Calculated properties

Q: What does DFT (PBEsol) give for Ca/Ti co-substituted AlN in the layered hexagonal phase, kept flat, with cation-site fractions of 8.33% and 8.33%, respectively (epitaxially strained to the (0001) plane of the wurtzite phase at 0% biaxial strain, single Al40Ca4Ti4N48 SQS) (remark: not checked against measurements)?
A: The energy relative to the wurtzite film is 322.0 meV per formula unit.

Task: estimate the PBEsol ΔSCF on r²SCAN+rVV10 geometries result for a C atom (bonded to 3 H and C; one of 2 alike) of intact adsorbed HNEt2 on clean Ru(0001) (at a coverage of 0.99/nm²) (remark: its lab check passed, but had no case like this).
Answer: core-level C 1s binding energy (from the Fermi level, calibrated to one measured line) 284.59 eV